orthorhombic TaWSe$_4$ in Pmma, no. 51, sheet, 1-layer / MS-B86bl (remark: doubtful: it includes the strain energy of another functional's geometry) / E$_f$: -0.62 eV/atom
LaYbO3 in Pnma / DFT-r2SCAN (remark: doubtful) / E$_f$: -3.46 eV/atom